Simulation summary

amorphous mixed oxide of indium, gallium and zinc in the atomic proportions 4:1:1, O atom (bonded to 3 In and 1 Ga; 2.64 Å from the defect) at an O vacancy holding one H (charge +1; as H on metal; the missing O was bonded to 2 In and 2 Ga; nearest metals Ga at 1.8 Å, Ga at 2.0 Å, In at 2.3 Å, In at 2.4 Å and Ga at 3.4 Å) by DFT-r2SCAN (remark: not checked against measurements; a learned potential made the glass; without the cell's charged background, about 0.2 eV higher per unit of positive charge; with the core hole its sign may differ) => O 1s binding energy shift without final-state effects, relative to the O average in the defect-free film 0.67 eV, initial-state O 1s core-level binding energy shift relative to the same atom in the defect-free structure 0.34 eV
silanol-terminated α-quartz SiO<sub>2</sub>(0001) slab (geminal SiOH: 9.7 nm⁻²), Hf atom (in C12H33HfN4; bonded to 4 N, and to O of the surface) of reacted Hf(NEtMe)4 (turned into C12H33HfN4 (with H from the slab, on O)), coverage = 0.70/nm2 by PBEsol ΔSCF on r2SCAN+rVV10 geometries (remark: not checked against measurements; other products may be lower; less sure for a transition metal in a compound) => Hf 4f7/2 BE shift (ref. Hf bound to 4 N in gaseous TEMAH) 0.42 eV
a-HfO<sub>2</sub> (6.7 OH/nm²), reaction [C4H9S]* + Ru(tmm)(CO)3 → [C4H9S]Ru(tmm)(CO)2* + CO (Ru(tmm)(CO)3 = tricarbonyl(trimethylenemethane)ruthenium) at a full inhibitor layer of butanethiol (bound by BuSH + OH* → C4H9S* + H2O; 3.3 per nm²), supercell area 1.19 nm², p<sub>gas</sub> = 10 Pa by transition-state theory on rev-vdW-DF2//r2SCAN+rVV10 (remark: not checked against measurements; an unconfirmed saddle; one patch of a glass that a learned potential made; with estimated vibrations) => lg(r<sub>net</sub> / s⁻¹) per site, competing pathways excluded, T = 150 °C -13.9, lg(r<sub>net</sub> / s⁻¹) per site, competing pathways excluded, T = 250 °C -11.2, lg(r<sub>net</sub> / s⁻¹) per site, competing pathways excluded, T = 350 °C -9.4
WF(NH<sub>2</sub>)⁻ + F dissociation channel of electron attachment to an isolated WF<sub>2</sub>(NH<sub>2</sub>) molecule by B2GP-PLYP-D3(BJ)//ωB97X-D3(BJ) (remark: not checked against measurements; a ground state's spin is unsure) => 0 K thermochemical threshold energy 4.97 eV
Mo-site W in free-standing 2H-MoS<sub>2</sub> single layer by rev-vdW-DF2 => stable defect charge q (E<sub>F</sub> = midgap) 0.00 e
otherwise clean (10-10)-oriented GaN surface, reaction H2(g) + CH3* → H* + CH4(g) (exchange with a surface group; the molecule's H atom bonds to the surface group's C atom, and the rest of the molecule stays on the surface) at a surface Ga atom, neighbouring N atom carrying H, lateral cell area 1.32 nm² by transition-state theory on r2SCAN+rVV10 (remark: not checked against measurements) => log10(rate/s⁻¹) per free site from the gas at 1 Torr, 700 °C -1.8, log10(rate/s⁻¹) per free site from the gas at 1 Torr, 900 °C -1.0, log10(rate/s⁻¹) per free site from the gas at 1 Torr, 1100 °C -0.3
(111) face of silicon with one hydrogen atom chemisorbed on each outermost atom, band of the Si-H stretch of SiH bonded to three Si (the higher in wavenumber of 2 such; 2 modes per cell) at the reacting site after the step Si-H* + Hf(NEtMe)4 → Si-Hf(NEtMe)3* + HNEtMe, 1.2 nm² per periodic cell by r2SCAN+rVV10 (remark: not checked against measurements; this method's intensities are noisy on Si and Ge, and weak ones by twofold or more; the product may have lower forms) => IR intensity per cell from the dynamic dipole normal to the surface 19 km/mol
β-silicon nitride, Ge-for-Si substitution neighboring a N-site vacancy, charge 0, spin 1/2, on the N site with 3 Si at a mean 1.73 Å, about Cs symmetry, nucleus: N with 3 Si at 1.72 to 1.73 Å, 1.72 Å from the atom with the most spin, mean of 2 alike by DFT-HSE06 => isotropic hyperfine parameter A<sub>iso</sub> of ¹⁴N 13.6 MHz, nitrogen-14 anisotropic hyperfine parameter (A∥ − a)/2 2.25 MHz, C<sub>Q</sub>(¹⁴N) -2.29 MHz, η 0.14, integrated spin magnetization in the atom's Voronoi volume 0.044 electrons, site-projected net spin of s character (PAW sphere) 0.005 electrons
Si<sub>3</sub>Ge (space group P-4m2) in which In replaces 6.25% of the Ge atoms (7.5×10²⁰ cm⁻³), ordered alloy, neutral dopants in a periodic supercell, undoped r2SCAN lattice parameters, without SOC by HSE06 on r2SCAN geometries (remark: not checked against measurements) => valence-band shift ΔE<sub>v</sub> relative to the undoped crystal, aligned at the host cores 0.201 eV, valence-band-edge spectral weight after doping 90 %, fraction of the valence band edge state on indium 5.8 %, ΔE<sub>CBM</sub> (doped minus undoped, host cores aligned) 0.060 eV, band-unfolding weight of the CBM state 97 %, In character at the bottom of the conduction band 3.0 %
HNCS in aqueous solution, singlet, protonated at N; ligand, in any protonation state: thiocyanate by B3LYP-D4/C-PCM with no outer waters => harmonic frequency of the highest-energy normal mode 3623 cm⁻¹
dissociation of adsorbed CF<sub>3</sub>CO into adsorbed CF<sub>2</sub>CO and F on Ru(0001) by harmonic transition-state theory on optB88-vdW//rev-vdW-DF2 (remark: the same calculation in rev-vdW-DF2 missed its lab check on barriers) => log10 of the forward rate constant in s⁻¹ at 200 °C 5.4, log10 of the forward rate constant in s⁻¹ at 300 °C 6.7, log10 of the forward rate constant in s⁻¹ at 400 °C 7.6, log10 of the reverse rate coefficient in s⁻¹ per surface site at 300 °C, for unit coverages of the reacting species 2.3
HCOOH/bixbyite-Y<sub>2</sub>O<sub>3</sub>(111) (clean surface), coverage 0.52 × 10¹⁴ cm⁻², molecular state by HSE06-D3//r2SCAN+rVV10 (remark: at best metastable, as a reacted form is lower in r2SCAN+rVV10) => adsorption energy, negative when adsorption is favourable -1.69 eV
clean C54-TiSi<sub>2</sub>(001), surface Ti atom (bonded to 8 Si, and to N of the adsorbate; 0.2 Å above the adsorbate-free surface's top heavy atom; one of 2 alike) beside intact adsorbed SiH2(NEt2)2, coverage = 0.64/nm2 by r2SCAN ΔSCF on r2SCAN+rVV10 geometries (remark: its lab check passed, but had no case like this; the thin slab distorts; the surface is metastable, as it has a lower form; partly dissociated, with a bond stretched by over 18%; its calibration, in a metal, may not carry over) => binding energy of the Ti 2p3/2 photoemission line (zero at the Fermi level, calibrated using one measured line) 454.14 eV
AlN(0001) with 75% of the surface Al atoms bearing NH<sub>2</sub> and 25% bearing NH<sub>3</sub>, bis(dimethylamino)dimethylsilane adsorbed, in-plane cell area 1.00 nm² by r2SCAN+rVV10 (remark: not checked against measurements; the polar slab has an unscreened field) => E<sub>ads</sub> of the molecule (negative = bound) -0.61 eV
hydroxylated ZrO<sub>2</sub> (monoclinic) (-111), 4.5 bridging OH/nm^2, reaction O-H* + BCl3 → O-BCl2* + HCl (first ligand exchange), in-plane supercell area 1.33 nm² by r2SCAN+rVV10 (remark: other bonds change too) => zero-point energy correction to the reaction energy from the separated reactants to the separated products -0.09 eV
a-Si<sub>4</sub>O<sub>5</sub>N<sub>2</sub>, reaction Si-N + HF → Si-F + H-N of one molecule with one Si-N bond, at one 1.73 Å bond picked as typical, with the attacked Si bonded to 2 O and 2 N, and the leaving N to 3 Si at angles of 107° and 129° to the bond, with the molecule beside it, before it reacts by r2SCAN+rVV10 (remark: a learned potential made the glass) => Si–N distance (attacked atom to leaving atom) 1.73 Å, internuclear distance r between the attacked silicon and the fluorine of the attacking molecule 2.90 Å, distance between the attacking molecule's fluorine and the transferring hydrogen 0.95 Å, d(N_leaving–H_transferred) 3.83 Å
gaseous SnMe3(OCH2CF3), name: trimethyl(2,2,2-trifluoroethoxo)tin by ωB97M-V//ωB97X-D3(BJ) => change in cation energy upon geometry optimization from the neutral structure -0.72 eV
hydrogenated amorphous carbon with 36 atomic percent hydrogen (simulated as C<sub>96</sub>H<sub>54</sub>), one NO molecule by transition-state theory on PBE0-D3(BJ) on r2SCAN+rVV10 geometries (remark: not checked against measurements; the glass is a bond-switching model; the search can miss sites where the gas takes an electron or reacts; uncertain by an order of magnitude or more; a real film may be far more permeable; in some cells a lower path may be missing, or the barrier is only a lower bound for its path, or the gas reacts beyond the saddle) => median log10 gas permeability over 5 cells (mol·m⁻¹·s⁻¹·Pa⁻¹, dilute limit, 200 °C) -30.8, median log10 gas permeability over 5 cells (mol·m⁻¹·s⁻¹·Pa⁻¹, dilute limit, 400 °C) -26.2
a-InGaZnO<sub>4</sub> (cooling rate 3 K/ps), H atom (of a hydroxyl; nearest O at 0.980 and 1.81 Å; its O has In at 2.12 Å (which has 6 O), In at 2.14 Å (6 O)) at interstitial H (charge +1; as a hydroxyl; nearest metals Ga at 2.5 Å, Ga at 2.5 Å, In at 2.7 Å, In at 2.7 Å and In at 3.0 Å) by DFT-r2SCAN (remark: such values missed their lab check, which had only other elements; a learned potential made the glass) => ²H quadrupole coupling C_Q (eQV_zz/h) 0.243 MHz, quadrupole asymmetry parameter η 0.05
amorphous mixed oxide of indium, gallium and zinc in the atomic proportions 1:2:1, Zn atom (bonded to 4 O at 1.92 to 2.04 Å), quenched sample no. 3, free of defects by LAK on r2SCAN geometries (remark: such values missed their lab check; a learned potential made the glass) => C_Q(⁶⁷Zn) 16.2 MHz
wurtzite ZnO with 41.7% Cd on the cation sublattice, cell and ions relaxed to zero stress, single Zn<sub>28</sub>Cd<sub>20</sub>O<sub>48</sub> SQS cell by r2SCAN+rVV10 (remark: this method missed its lab check; the gap is narrow, which makes responses unsure) => high-frequency dielectric constant perpendicular to the c axis 5.64, high-frequency dielectric constant parallel to the c axis 5.57
ZrIr (Cmcm, no. 63), relaxed using the r2SCAN functional, a the shortest axis and b the longest by r2SCAN+SOC => v<sub>F</sub> (Fermi-surface average) 5.93 ×10⁵ m/s
the reaction Ir(CH2CHCH2)* + H* → Ir* + CH3CHCH2* on Si-terminated IrSi(011) (axes b < a < c) by rev-vdW-DF2 (remark: this method missed its lab check; the saddle is only one stage's, and another may be higher; the barrier may be far too high, as the path may not begin at the reactant's lowest pose; DFT didn't follow the whole path) => reaction barrier referenced to the separately adsorbed reactants 1.77 eV
unmodified WO<sub>3</sub>(001) in the monoclinic phase, ordered monolayer of the sulfonic acid C10H5F17O3S (R-SO3H → RSO3* + H*, R = 1H,1H,2H,2H-perfluorodecyl, H* on a surface anion), packing density 3.69 molecules/nm², 2 per supercell by rev-vdW-DF2 (remark: this kind of calculation missed its lab check; such changes were mostly too negative; protons moved, so the layer isn't quite the equation's product) => work function shift ΔΦ on coating (vacuum-level step, excluding band bending) 0.13 eV